Computed values

Compound & Space group & System & Method & Lowest q = 0 optical phonon frequency ν$_{opt}$ (minus sign if imaginary) [cm⁻¹] \\
\hline
IrKS$_2$ & P$\bar{3}$m1 & - & MACE-MPA-0+D3(BJ) (machine-learned potential) & 92.04 \\
Tl$_6$Zr & Fm$\bar{3}$m & - & PET-MAD-S 1.6 (machine-learned potential) & 20.14 \\
CoLa$_2$N$_3$ & Immm & - & MACE-MPA-0 (machine-learned potential) & 92.70 \\
Rh3Cu2 & R-3m & - & PBEsol & 84.96 \\
Zn$_3$Mg$_3$Se$_4$Te$_2$ & P3m1 & - & PET-OMAD-S (machine-learned potential) & 20.90 \\
In2BiSe & P4/mmm & - & HISS & -55.63 \\
Ag2CdSiSSe3 & Cm & - & r2SCAN & 29.52 \\
ZnLu$_2$Si & P4/mmm & - & SevenNet-0 (machine-learned potential) & 33.12 \\
InSc$_5$N$_6$ & P2/m & - & PET-MAD-S 1.6 (machine-learned potential) & 136.0 \\
C$_6$H$_6$N$_2$O$_2$Te & P$\bar{1}$ & at 1 gigapascals & rVV10 & 38.65 \\
UFe2Si2 & I4/mmm & +2.25% biaxial strain in the (001) plane, other dimensions held & SevenNet-l3i5 (machine-learned potential) & 89.82 \\
WCoNi2 & I4/mmm & - & PET-OMat-S (machine-learned potential) & 158.1 \\